First-principles data

r2SCAN+rVV10 gives Bi₂TeS₂ [R3m, No. 160] a wavenumber of the softest optical phonon of 37 1/cm and an ω_max(Γ) with LO–TO splitting of 244 1/cm.